Calculated properties

## AB-type thermal ALD of Mo on Mo(110) (A = MoH2Cp2, B = H2O), doses: 10 Pa for 2 s then 100 Pa for 10 s, with 5 s purges
a mean-field microkinetic model on r2SCAN+rVV10//rev-vdW-DF2 (worse than guessing on published processes) results
remark: this model missed its lab check; the model has no sink for the precursor's carbon, so any that stays limits growth; saturation is unsure, as dense layers rebuild the surface; no growth of Mo, with solid MoC favoured; that may be false, as this functional puts deposition too far uphill
net growth per cycle (GPC) of Mo at 400 °C: 0.050 atoms/nm²